Computed values

With transition-state theory on optB88-vdW//r2SCAN+rVV10, we obtain for the reaction Ru(EtCp)* + H2 → RuH* + EtCpH on methylated amorphous SiO2 (a model of SiOCH), with 2.8 Si-CH3 and 1.4 OH per nm², carrying the product of O-H* + Ru(EtCp)(NC4H4) → O-Ru(EtCp)* + pyrrole (1.45 nm² slab cell, gas phase at 10 Pa) (remark: not checked against measurements; from a constrained structure, not a true saddle; one patch of a glass that a learned potential made; the reference surface relaxed to a lower form; the slab may have a lower form; with estimated vibrations) a log10 of the reaction probability at 250 °C of -30.1.
With transition-state theory on rev-vdW-DF2//r2SCAN+rVV10, we obtain for the reaction [C7H6O]* + Mo(CO)6 → [C7H6O]Mo(CO)5* + CO at a full inhibitor layer of benzaldehyde (bound by benzaldehyde → benzaldehyde*; 2.2 per nm²) on bare TiN(100) (1.78 nm² cell, gas at 10 Pa) (remark: not checked against measurements; a higher saddle may lie on the way; its electronic state is in doubt; no saddle was found; the products lie above the transition state; with estimated vibrations) a log10 of the reaction probability at 250 °C of -9.6.